Q: What does PET-OMat-S+D3(BJ) (machine-learned potential) give for hexagonal InVC$_{2}$ (P6$_{3}$mc)?
A: The bulk modulus is 151 GPa.

Task: estimate the DFT-PBE result for Al2NAs (P3m1).
Answer: bulk modulus 97 GPa

Q: What does rev-vdW-DF2 give for cubic Laves phase LuAl$_{2}$?
A: The bulk modulus is 86 GPa.

Task: estimate the PET-OMat-S (machine-learned potential) result for tetragonal Nb$_{2}$RuCu (P4mm).
Answer: bulk modulus 192 GPa

Task: estimate the PET-OMat-S (machine-learned potential) result for rhombohedral BiRuO$_{3}$ (R3c).
Answer: bulk modulus 144 GPa

Task: estimate the MACE-MPA-0 (machine-learned potential) result for trigonal Al$_{3}$As$_{2}$Sb (P3m1).
Answer: bulk modulus 67 GPa

Q: What does PET-OMat-S (machine-learned potential) give for InGa2P3 (Imm2)?
A: The bulk modulus is 69 GPa.

Q: What does DFT (r2SCAN) give for cubic NiAu$_{7}$ (Fm$\bar{3}$m)?
A: The bulk modulus is 160 GPa.

Task: estimate the PET-MAD-S 1.6+D3(BJ) (machine-learned potential) result for tetragonal ordered Sn$_{0.5}$Si$_{0.5}$O$_{2}$ (P$\bar{4}$2$_{1}$m).
Answer: bulk modulus 244 GPa

Q: What does MACE-MPA-0 (machine-learned potential) give for trigonal NaAgCl$_{2}$ (P3m1)?
A: The bulk modulus is 20 GPa.

Q: What does PET-OMat-S (machine-learned potential) give for B2 MnNi (Pm$\bar{3}$m)?
A: The bulk modulus is 162 GPa.

Q: What does SevenNet-0 (machine-learned potential) give for tetragonal Sr$_{2}$SnPbO$_{6}$ (P4mm)?
A: The bulk modulus is 105 GPa.

Task: estimate the DFT-PBE result for LaPb3 (Pm-3m) (on the lattice of LaIn3).
Answer: bulk modulus 76 GPa

Q: What does rigid-ion Morse (force field) give for orthorhombic TiGeO$_{4}$ (Cmmm)?
A: The bulk modulus is 253 GPa.

Task: estimate the PET-OMat-S (machine-learned potential) result for trigonal AlWN$_{2}$ (P$\bar{3}$m1).
Answer: bulk modulus 309 GPa

Q: What does PET-OMAD-S (machine-learned potential) give for TaNb3As2Bi2 (Cm)?
A: The bulk modulus is 136 GPa.